Simulation summary

| compound | case | theory | remark | result |
|---|---|---|---|---|
| clean Cu(111) surface | surface Cu atom (bonded to 9 Cu, and to N of the adsorbate; 0.3 Å above the adsorbate-free surface's top heavy atom; one of 2 alike) beside intact adsorbed Ti(NMe2)4, coverage 0.67 per nm² | RPBE ΔSCF on r2SCAN+rVV10 geometries | its lab check passed, but had no case like this | BE(Cu 2p3/2) relative to the Fermi edge with single-line experimental calibration 932.59 eV; binding energy offset of the copper 2p3/2 photoemission peak from the substrate's own peak -0.22 eV |
| bare, unpassivated (111) Cu2O | surface Cu atom (bonded to O, and to Cl of the adsorbate; 0.5 Å below the adsorbate-free surface's top heavy atom) beside reacted AlMe2Cl (split into CH3AlCl (on Cu and O) and CH3O (with O from the slab, with no bond to the surface)), coverage 0.81 per nm² | HSE06 ΔSCF on r2SCAN+rVV10 geometries | its lab check passed, but had no case like this; another termination may be more stable; the surface is metastable, as it has a lower form; its calibration, in a metal, may not carry over; other products may be lower; less sure for a transition metal in a compound | Cu 2p3/2 core ionization energy (relative to the vacuum level of the surface with no adsorbate, calibrated using one experimental peak) 938.07 eV |